DFT results

Within r²SCAN, Ti3C2Sb [P6_3/mmc] is found to have an absorption of a small sphere in water (400 to 700 nm) of 16 μm²/μm³ and an absorption of a small sphere in water (700 to 1350 nm) of 5.4 μm²/μm³.
Within r²SCAN, Ca2Cu2Ge3 [Cmcm] is found to have an absorption of a small sphere in water (400 to 700 nm) of 11 μm²/μm³ and an absorption of a small sphere in water (700 to 1350 nm) of 9.4 μm²/μm³.
Pt2InSi2 [C2/m] was studied in r²SCAN, where its absorption of a small sphere in water (400 to 700 nm) equals 12 μm²/μm³ and its absorption of a small sphere in water (700 to 1350 nm) equals 6.5 μm²/μm³.
Au3Sn2Ge [Cmc2_1] was studied in r²SCAN, where its absorption of a small sphere in water (400 to 700 nm) equals 12 μm²/μm³ and its absorption of a small sphere in water (700 to 1350 nm) equals 3.6 μm²/μm³.
Within r²SCAN, RuRhZnSi [F-43m] is found to have an absorption of a small sphere in water (400 to 700 nm) of 16 μm²/μm³ and an absorption of a small sphere in water (700 to 1350 nm) of 9.7 μm²/μm³.
Within r²SCAN, YSc2CBi [P4/mmm] is found to have an absorption of a small sphere in water (400 to 700 nm) of 15 μm²/μm³ and an absorption of a small sphere in water (700 to 1350 nm) of 9.3 μm²/μm³.
Sr3Zn2Al7 [R-3m] was studied in r²SCAN, where its absorption of a small sphere in water (400 to 700 nm) equals 14 μm²/μm³ and its absorption of a small sphere in water (700 to 1350 nm) equals 3.8 μm²/μm³.
Within r²SCAN, CaAuAl4 [Cmcm] is found to have an absorption of a small sphere in water (400 to 700 nm) of 11 μm²/μm³ and an absorption of a small sphere in water (700 to 1350 nm) of 4.5 μm²/μm³.
SrLa2Se3 [Immm] was studied in r2SCAN+rVV10, where its absorption of a small sphere in water (400 to 700 nm) equals 18 μm²/μm³ and its absorption of a small sphere in water (700 to 1350 nm) equals 29 μm²/μm³.
Within r2SCAN+U+rVV10, Tl2Cu3Br8 [C2/m] is found to have an absorption of a small sphere in water (400 to 700 nm) of 18 μm²/μm³ and an absorption of a small sphere in water (700 to 1350 nm) of 14 μm²/μm³.
NiRuRh [Imm2] was studied in r²SCAN, where its absorption of a small sphere in water (400 to 700 nm) equals 6.6 μm²/μm³ and its absorption of a small sphere in water (700 to 1350 nm) equals 1.5 μm²/μm³.
TaNiPd6 [I4/mmm] was studied in r²SCAN, where its absorption of a small sphere in water (400 to 700 nm) equals 12 μm²/μm³ and its absorption of a small sphere in water (700 to 1350 nm) equals 2.9 μm²/μm³.
TaAuAl [P4/nmm] was studied in r²SCAN, where its absorption of a small sphere in water (400 to 700 nm) equals 14 μm²/μm³ and its absorption of a small sphere in water (700 to 1350 nm) equals 4.5 μm²/μm³.
Within r²SCAN, Pd2Ag5Au5 [C2/m] is found to have an absorption of a small sphere in water (400 to 700 nm) of 27 μm²/μm³ and an absorption of a small sphere in water (700 to 1350 nm) of 3.6 μm²/μm³.
Sr2Ag3Sn2 [C2/m] was studied in r²SCAN, where its absorption of a small sphere in water (400 to 700 nm) equals 20 μm²/μm³ and its absorption of a small sphere in water (700 to 1350 nm) equals 5.3 μm²/μm³.
Within r²SCAN, Cu6ZnGe [P-6m2] is found to have an absorption of a small sphere in water (400 to 700 nm) of 22 μm²/μm³ and an absorption of a small sphere in water (700 to 1350 nm) of 2.4 μm²/μm³.